| compound | space group | case | functional | remark | result |
|---|---|---|---|---|---|
| tetragonal CsAg<sub>2</sub>I<sub>3</sub> | P-4m2 | - | r2SCAN+rVV10 | - | binding energy of a hydrogen-like acceptor 349.41 meV; orbital radius of a hydrogen-like acceptor 3.4 Å; binding energy of a hydrogen-like donor 101.81 meV; orbital radius of a hydrogen-like donor 11.5 Å; static permittivity that screens a point charge 6.5 |
| monoclinic calcium phosphide (Ca<sub>3</sub>P<sub>2</sub>) | C2/m | Na<sub>Ca</sub> defect | r2SCAN, against HSE06's band edges | - | defect's donor level, below the conduction-band bottom 2.20 eV; defect's acceptor level, above the valence-band top 0.51 eV; defect's deepest level, from the nearer band edge 0.51 eV; peak energy of the acceptor's emission 1.49 eV; defect's classical barrier to capture 1.25 eV |
| rhombohedral Zr<sub>3</sub>WRe<sub>5</sub> | R-3m | - | r²SCAN | - | density 14.58 g/cm³; energy above competing phases 12 meV/atom; cohesive energy 7.33 eV/atom; states at Fermi level 0.98 per eV per atom |
| tetragonal Zr<sub>2</sub>N | P4<sub>2</sub>/mnm | (201) surface | r²SCAN | - | work function 2.97 eV |
| beta-MoGe2 | I4/mmm | (001) surface | r2SCAN+rVV10 | - | work function 4.55 eV |
| LiNbO3-type MgTiO3 | R3c | (10-14) surface | PBEsol | may be polar | surface energy 2.43 J/m2 |
| orthorhombic Ta<sub>4</sub>SiTe<sub>4</sub> | Pbam | - | r²SCAN | - | shear modulus 13 GPa; Young's modulus 33 GPa |
| tetragonal PbGeO<sub>4</sub> | I4<sub>1</sub>/a | (001) surface | r²SCAN | - | ionization potential 8.15 eV |